DFT results

When a (110) film of Ta3Nb4Rh (about 9 Å thick, with V for the outermost Nb) is calculated with HISS (remark: doubtful), the work function is 4.08 eV.
When tetragonal Ga2GeSe (I-42d, No. 122) is calculated with MACE-MPA-0 (machine-learned potential), the volume is 24.7 Å³ per atom.
When triclinic SnGe3STe2Se (P1, No. 1) is calculated with SG4, the bulk modulus is 48 GPa.
We ran HSEsol on a neutral vacant aluminum site (site 3 of 6) in orthorhombic Ru3CuAl6 (Amm2, No. 38) (calculated in a cell of 30 atoms) and found that its density of states within about 0.4 eV of the Fermi level is 0.272 states/eV per atom.
When LiZrRhPb (F-43m) is calculated with DFT (LDA), the mean electron mass is 2.72 electron masses.
When a sheet of Al2Se5 (C2/m) (4 layers) is calculated with DFT-r2SCAN, the computed smallest direct gap is 1.800 eV.
When the (11-20) surface of HfAgZn (P-6m2) (11.3 Å film) is calculated with DFT-HSE06, the computed band gap is 0.00 eV.
We ran mBEEF on tetragonal Ba2Ca2SbBiS (I4mm, No. 107) and found that its mean electron mass is 0.25 electron masses.
When a gold-on-hafnium substitution (13-fold site) in tetragonal Hf3Te2 (I4/mmm, No. 139) (substitution level 1/15) is calculated with DFT-HSE06 (remark: doubtful: it includes the strain energy of another functional's geometry), the substitution energy is 0.82 eV.
When the (11-20) facet of rhombohedral Ba2IrNiZn6 (R-3m, No. 166) (6.6 Å thick film) is calculated with r2SCAN+rVV10 (remark: doubtful: it includes the strain energy of another functional's geometry), the surface energy is 1.16 J/m².
When the (100) facet of tetragonal SnTe3 (P4/nmm, No. 129) (11.0 Å thick film) is calculated with DFT-r2SCAN, the mean distance to the nearest neighbour is 2.963 Å, the distance between the film's outermost nuclei is 8.901 Å and the shortest distance between two atoms is 2.908 Å.
When an indium-on-palladium substitution in monoclinic PdTe5 (P2/m, No. 10) (substitution level 1/4) is calculated with DFT-PBEsol, the substitution energy is 0.71 eV.